formula; space group; case; theory; remark; result
Al3Ta (tantalum trialuminide); No. 139; (001)-oriented surface, outer planes as cut: AlTa/Al2/AlTa/Al2 at depths of 0.0/2.1/4.3/6.4 Å, axes: 3.8 × 3.8 × 8.6 Å; RPBE//rev-vdW-DF2; not checked against measurements; surface energy σ (at mid-range chemical potentials) 2.17 J m-2
WSi2 (tungsten disilicide); -; (3 3 -2) facet, C11b structure, unreconstructed, vicinal to (110), lowest-energy edge termination in PBEsol at midway chemical potentials, whose least coordinated atom is Si with 5 neighbours, with 1 more Si atom per period than the crystal and its terraces would have; DFT-PBEsol; not checked against measurements; surface energy σ (chemical potentials midway between the pure elements' limits) 2.48 J m-2
polar o-phase (Pca21) HfO2 (111) film with 5 layers of metal ions and vacuum on both sides; -; polar axis ∥ c, 1 × (O → N at the P+ surface, O → F at the P− surface)/45 Å²; r²SCAN on r²SCAN+rVV10 geometries; not checked against measurements; "surface energy σ (mean of both faces, relative to the crystal and free HF and NH3 and H2O at 0 K) 1.53 J m-2; energy relative to the bulk monoclinic (P21/c) phase and free HF and NH3 and H2O at 0 K 491.0 meV per cation; parent bulk phase energy with the monoclinic (P21/c) bulk set to zero 61.7 meV per cation; energy change from the bare film (per pair of charges put on the faces, taking up HF and NH3 and giving off H2O, negative if favorable) 0.167 eV; vacuum level offset ΔE_vac (positive polar face minus negative polar face) -0.38 eV"
I41/amd TiO2 (anatase) as a freestanding (001) slab 6 cation layers thick; -; 2×2 cell, with 1 × (O replaced by 2 F) on each face per 57 Å² cell; LDA on r²SCAN+rVV10 geometries; not checked against measurements; "surface energy σ (mean of both faces, relative to the crystal and free HF and H2O at 0 K) 0.67 J m-2; total-energy change per oxygen atom of the bare film replaced by 2 F, with uptake of HF and release of H2O (exothermic if negative) -2.346 eV; magnitude of the vacuum-level offset between the two faces 0.00 eV"
substrate-free SnO2 film (tetragonal rutile, P42/mnm) with (100) orientation and 6 layers of cations; -; 2×1 supercell, 2 HF adsorbed on each surface per 30 Å² cell; PBEsol on r²SCAN+rVV10 geometries; not checked against measurements; "surface energy σ (mean of both faces, relative to the crystal and free HF at 0 K) -0.56 J m-2; 0 K formation energy E_f relative to bulk rutile (P42/mnm) and HF(g) -175.4 meV per cation; ΔE per adsorbed HF with respect to the clean film (negative when adsorption is favored) -1.728 eV"
RuSi (ruthenium monosilicide); No. 221; (210)-oriented surface, outer planes as cut: Ru/Si/Ru/Si at depths of 0.0/0.7/1.3/2.0 Å; rev-vdW-DF2; not checked against measurements; "surface energy σ (at mid-range chemical potentials) 2.51 J m-2; surface energy σ (Si-poor limit) 2.40 J m-2; surface energy σ (Si-rich limit) 2.63 J m-2"
m-ZrO2 (110) slab in vacuum (P21/c, 8 cation layers); -; double-sided HCl adsorption, 1 per side per 39 Å² cell; LDA on r²SCAN+rVV10 geometries; not checked against measurements; "surface energy σ (mean of both faces, relative to the crystal and free HCl at 0 K) 0.57 J m-2; E_form from bulk monoclinic P21/c and free molecular HCl at 0 K 171.4 meV per cation; ΔE per adsorbed HCl with respect to the clean film (negative when adsorption is favored) -2.389 eV"
m-Hf0.5Zr0.5O2 (011) slab in vacuum (P21/c, 8 cation layers); -; alternately stacked Hf and Zr planes, 2 F replacing one O at a coverage of 2 substitution(s) per 38 Å² cell on each face; one-shot HSE06 on r²SCAN+rVV10 orbitals and geometries; not checked against measurements; "surface energy σ (mean of both faces, relative to the crystal and free HF and H2O at 0 K) -0.51 J m-2; energy with respect to the bulk monoclinic (P21/c) phase and isolated HF and H2O molecules at 0 K -150.5 meV per cation; total-energy change per oxygen atom of the bare film replaced by 2 F, with uptake of HF and release of H2O (exothermic if negative) -2.417 eV; ionisation energy change ΔIE from the bare film (bulk band-edge reference, two-face average) 3.34 eV"
Ni2Si; Pnma; (001) surface, outer planes as cut: Ni/Ni/Si/Ni at depths of 0.0/0.9/1.2/1.9 Å, axes: 5.0 × 3.7 × 7.0 Å; RPBE//rev-vdW-DF2; not checked against measurements; surface energy σ (at mid-range chemical potentials) 2.19 J m-2
NbSi2 (niobium disilicide); No. 181; (10-10)-oriented surface, outer planes as cut: Si2/Nb/Si2/Si at depths of 0.0/0.7/1.3/2.0 Å; r²SCAN+rVV10//rev-vdW-DF2; not checked against measurements; surface energy σ (at mid-range chemical potentials) 2.61 J m-2
CoSi2; Fm-3m; (311) surface, outer planes as cut: Co/Si/Si/Co at depths of 0.0/0.4/1.2/1.6 Å; rev-vdW-DF2; not checked against measurements; "surface energy σ (at mid-range chemical potentials) 2.55 J m-2; surface energy σ (Si-poor limit) 2.49 J m-2; surface energy σ (Si-rich limit) 2.61 J m-2"
free-standing wurtzite (P6_3mc) ZnO(11-20) slab with 3 cation layers; -; uncovered surfaces; r²SCAN+rVV10; not checked against measurements; "surface energy σ (mean of both faces) 1.38 J m-2; formation energy E_f with respect to bulk wurtzite (P63mc) 833.7 meV per cation; magnitude of the vacuum-level offset between the two faces 0.00 eV"
a free-standing (10-10) film of 6 cation layers cut from wurtzite (P63mc) GaN; -; 2×1 cell, with 1 NH3 taken up on each face per 33 Å² cell; r²SCAN+rVV10; not checked against measurements; "surface energy σ (mean of both faces, relative to the crystal and free NH3 at 0 K) 1.03 J m-2; ΔE vs. bulk WZ (P63mc) + free NH3 at 0 K 177.1 meV per cation; ΔE per adsorbed NH3 with respect to the clean film (negative when adsorption is favored) -2.196 eV"
Ti5Si3; P63/mcm; (10-11) surface, outer planes as cut: Ti/Si/Ti2/Si at depths of 0.0/0.1/0.7/1.2 Å; rev-vdW-DF2; not checked against measurements; "surface energy σ (at mid-range chemical potentials) 2.46 J m-2; surface energy σ (Si-poor limit) 2.43 J m-2; surface energy σ (Si-rich limit) 2.49 J m-2"
Rh2Si; Pnma; (101) surface, outer planes as cut: Rh/Rh/Si/Si at depths of 0.0/0.2/0.5/1.5 Å, axes: 5.5 × 3.9 × 7.4 Å; rev-vdW-DF2; not checked against measurements; surface energy σ 2.56 J m-2
ScSi (scandium monosilicide); No. 63; (021)-oriented surface, outer planes as cut: Sc/Si/Si/Sc at depths of 0.0/1.1/1.6/2.8 Å, axes: 4.0 × 9.9 × 3.7 Å; r²SCAN+rVV10//rev-vdW-DF2; not checked against measurements; surface energy σ 2.15 J m-2